Calculated properties

## ordered PtGa₀.₂₅Al₀.₇₅ in #123
MS1 results
formation enthalpy: -0.92 eV per atom

## Sr₂YAgSe₄ in #10
hybrid DFT (HSE06) results
remark: doubtful: it includes the strain energy of another functional's geometry
formation enthalpy: -1.79 eV per atom

## Ti₄Ta₄SiGe₃ in #38
DFT (LDA) results
remark: doubtful: it includes the strain energy of another functional's geometry
formation enthalpy: -0.53 eV per atom

## Ga2Al2As3P in R3m
DFT (LDA) results
formation enthalpy: -0.43 eV per atom

## Ti₃AlN in #127
DFT (LDA) results
remark: doubtful: it includes the strain energy of another functional's geometry
formation enthalpy: -1.16 eV per atom

## NaScS2 in R3m
DFT (LDA) results
remark: doubtful: it includes the strain energy of another functional's geometry
formation enthalpy: -1.86 eV per atom

## Nb₂TaVC₂ in #8
AM05 results
remark: doubtful: it includes the strain energy of another functional's geometry
formation enthalpy: -0.55 eV per atom

## LaYTa₂O₈ in #3
MACE-MPA-0+D3(BJ) (machine-learned potential) results
formation enthalpy: -3.47 eV per atom

## VPSe in #71
BEEF-vdW results
formation enthalpy: -0.50 eV per atom

## MoIrSi in Imma
DFT (r2SCAN) results
formation enthalpy: -0.30 eV per atom

## W2MoS4Se2 in P-6m2
MS0 results
remark: doubtful: it includes the strain energy of another functional's geometry
formation enthalpy: -0.69 eV per atom

## Ga2Al2N3As in Pm
OFR2 results
formation enthalpy: -0.69 eV per atom

## Sr2TiAlO6 in Fm-3m
DFT (PBEsol) results
formation enthalpy: -3.03 eV per atom

## CdHg3SSeTe2 in Cm
PET-OMAD-S (machine-learned potential) results
formation enthalpy: -0.22 eV per atom

## CaOBr in #12
mBEEF results
remark: doubtful: it includes the strain energy of another functional's geometry
formation enthalpy: -2.28 eV per atom

## MgAu₂GeS₂Se₂ in #5
DFT (r2SCAN) results
formation enthalpy: -0.56 eV per atom